triclinic AgPt(PO₄)₂ (P1̄) by r2SCAN meta-GGA → Ag local moment 0.22 μB, Pt local moment 0.13 μB
triclinic C₁₆H₃₂CoN₂O₁₆P₄ (P1̄) by r2SCAN+rVV10 → Co local moment 2.61 μB
tetragonal La₂AgBi (P4/mmm) by r2SCAN+rVV10 → La local moment 0.25 μB
monoclinic Cs₃PaPu₂Se₆ (C2/m) by r2SCAN+rVV10 → Pa local moment 1.09 μB, Pu local moment 5.10 μB
La5Bi (Cmmm) by r2SCAN meta-GGA → Bi local moment 0.04 μB
triclinic Tl₂SrCrCl₆ (P1̄) by r2SCAN+U+rVV10 → Cr local moment 3.44 μB
Na3Mg2TcO6 (C2/m) by r2SCAN meta-GGA → Tc local moment 1.15 μB
V5CrRu2 (I4/mmm) by r2SCAN meta-GGA → Cr local moment 1.06 μB, Ru local moment 0.20 μB
rhombohedral Na₆NpO₆ (R3̄) by r2SCAN+U → Np local moment 1.09 μB, O local moment -0.05 μB
tetragonal Cs₃IrF₇ (P4/mbm) by r2SCAN meta-GGA → Ir local moment 0.51 μB
Ba2InRhO6 (Fm-3m) by r2SCAN meta-GGA → Rh local moment 0.89 μB, O local moment 0.14 μB
rhombohedral La₂CuCoO₆ (R3̄) by r2SCAN+U → Cu local moment -0.86 μB, Co local moment 2.79 μB